crystal & symmetry & case & theory & remark & ionization potential (IP) [eV] & expt. \\
\hline
Ti2N2O & Cmc21 & (110) surface, 5.2 Å film & DFT (PBE) & - & 4.88 & - \\
brookite titanium(IV) oxide & No. 61 & (010) face, 9.2 Å film & HSE06 hybrid DFT & - & 8.95 & TiO2 (anatase, I41/amd): ionisation energy 7.3 eV (valence band maximum relative to vacuum) \\
cubic HfSiO$_4$ (hafnium(IV) silicate) & No. 216 & (110) face, 8.7 Å film & PBE0@PBE & - & 7.54 & - \\
rhombohedral Hf$_3$S$_5$Se & No. 146 & two-dimensional (2D) nanosheet, 3 layers & r2SCAN meta-GGA & - & 6.52 & - \\
LaYO3 & P3m1 & (11-20) surface, 7.6 Å film & HSE06@PBE & - & 5.34 & - \\
4H-stannic sulfide & - & two-dimensional (2D) nanosheet, 1 layer & SCAN & - & 7.08 & SnS2 (P-3m1): ionisation energy 6.54 eV \\
TaAsO & P21/c & (010) surface, 5.6 Å film & DFT (PBEsol) & - & 4.74 & - \\
BiSbTe3 & - & In substituting for Bi in a sheet, 1 in 4 & r2SCAN meta-GGA & doubtful & 5.29 & - \\